First-principles data

According to HSE06, a neutral O vacancy (VO) (site 2 of 3) in CaBiO$_{3}$ (space group C2/c) (40-atom cell, chemical potentials of the pure elements) (remark: doubtful: it includes the strain energy of another functional's geometry) has a ΔE$_{f}$ of 1.52 eV.
At the PBEsol level, a neutral Se-on-Te antisite (site 1 of 3) in MgCd3SeTe3 (space group R3m) (32-atom cell, from the pure elements) shows a ΔE$_{f}$ of -0.42 eV.
At the PBEsol level, a neutral Si vacancy (VSi) (5-fold site) in La$_{2}$Pt$_{4}$CuSi$_{3}$ (space group C222) (40-atom cell, chemical potentials of the pure elements) shows a ΔE$_{f}$ of 2.72 eV.
According to r2SCAN, a neutral C vacancy (VC) in Mn$_{4}$AuC$_{2}$As (space group P$\bar{6}$m2) (32-atom cell, chemical potentials of the pure elements) has a ΔE$_{f}$ of 0.48 eV.